First-principles data

Task: estimate the DFT-LDA result for alpha-Nb3Br8 (remark: doubtful: it includes the strain energy of another functional's geometry).
Answer: ΔEf -1.30 eV/atom

Task: estimate the HSE06 hybrid DFT result for SnIn5 (R32) (remark: doubtful: it includes the strain energy of another functional's geometry).
Answer: ΔEf 0.05 eV/atom

Q: What does rVV10 give for Sn2Ti2NbS10 (C2/m)?
A: The ΔEf is -0.96 eV/atom.

Task: estimate the SevenNet-0 (machine-learned potential) result for GdRbTe4 (P4/nbm).
Answer: ΔEf -1.00 eV/atom